Simulation summary

[LDA on r2SCAN+rVV10 geometries] free-standing rock-salt (Fm-3m) AlN(100) slab with 8 cation layers, 2×2 supercell, 3 H2O adsorbed on each surface per 32 Å² cell (remark: not checked against measurements; it may have no barrier to the lower form; only metastable): energy relative to bulk wurtzite (P63mc) and isolated H2O at 0 K = 2.4 meV per cation